With LDA, we obtain for fcc Cu a c44 of 115.0 GPa. In experiments on Cu (Fm-3m), the C44 is 75 GPa (cubic, single crystal, 298 K).
With PBE, we obtain for fcc Ir [Fm3̄m] a c44 of 256.2 GPa, a ν_VRH of 0.238, an isotropic aggregate VP of 5.417 km s⁻¹, a speed of sound (shear waves, polycrystal) of 3.176 km s⁻¹ and a θD^el of 429.6 K. When it is measured, the C44 is 256 GPa (single crystal, 300 K), the Poisson's ratio is 0.26 (fcc, 298 K, annealed), the longitudinal speed of sound is 5380 m/s, or 5.38 km/s (fcc, 293 K), the transverse speed of sound is 3050 m/s (fcc) and the Debye temperature is 420 K (low-temperature value).
Calculations on Ge₅Si₄Sn₃ [P3m1] with PET-MAD-S 1.6 (machine-learned potential) yield a c44 of 30.17 GPa, a ν_VRH of 0.261, an empirically predicted hardness HV of 5.356 GPa, an isotropic aggregate VP of 4.866 km s⁻¹, a speed of sound (shear waves, polycrystal) of 2.767 km s⁻¹ and a θD^el of 313.8 K.
With SevenNet-0 (machine-learned potential), we obtain for Al₃As₂Sb [I4̄m2] a c44 of 30.53 GPa, a ν_VRH of 0.319, an empirically predicted hardness HV of 3.750 GPa, an isotropic aggregate VP of 4.935 km s⁻¹, a speed of sound (shear waves, polycrystal) of 2.546 km s⁻¹ and a θD^el of 288.5 K.